formula; system; method; remark; result
amorphous Al2O3 surface with an OH density of 7.2 nm⁻²; reaction O-H* + AlMe3 → O-AlMe2* + CH4 (AlMe3 = trimethylaluminium), 1.11 nm² supercell; r2SCAN+rVV10; "this method missed its lab check on barriers; a lower path may exist; includes a surface proton's move; one patch of a glass that a learned potential made; the slab has a lower form"; activation barrier from the adsorbed state 0.37 eV
sinoite (disilicon dinitride oxide); F replacing O, lowest-energy structure taken separately for each charge; HSE06 hybrid DFT; not checked against measurements; "hydrostatic strain-induced shift in formation energy for charge state q = +1 at ΔV/V = -1.5%, with EF at the valence band maximum -16 meV; hydrostatic strain-induced shift in formation energy for charge state q = +1 at ΔV/V = +1.5%, with EF at the valence band maximum 3 meV; change in defect formation energy at -2% biaxial strain in the (001) plane for charge state +1, with the Fermi level at the VBM -116 meV; change in defect formation energy at +2% biaxial strain in the (001) plane for charge state +1, with the Fermi level at the VBM 1 meV; change in defect formation energy at -1% strain under uniaxial stress along [100], charge state +1, Fermi level at the VBM -51 meV; change in defect formation energy at +1% strain under uniaxial stress along [100], charge state +1, Fermi level at the VBM 46 meV"
aluminum-doped HfO2 in the polar Pca2_1 phase, Al on 6.25% of cation sites with compensating V_O on 1.56% of O sites; film orientation (111), biaxial strain -2%, one Hf30Al2O63 SQS, switching path: uniform, via tetragonal; DFT (PBEsol); "the same calculation in r2SCAN+rVV10 missed its lab check; the polar phase is strongly distorted; the tetragonal structure is distorted; real films switch at far lower fields"; "intrinsic switching field from the maximum slope of the energy path, forward 21.0 MV/cm; intrinsic coercive field from the maximum slope of the switching path, backward 7.6 MV/cm"
the aqueous cleavage of the Si-Si bond of SiH2(OH)-SiF3 (a cluster model of silicon) by F⁻; 3 further explicit waters, etchant at 1 mol/L, associative path; DLPNO-CCSD(T)/CBS//B3LYP-D4 plus ωB97M-V/SMD solvation; "this method missed its lab check; the change with temperature is unreliable"; log10 of the pseudo-first-order Eyring rate constant per bond in s⁻¹ at 80 °C and 1 mol/L etchant 5.8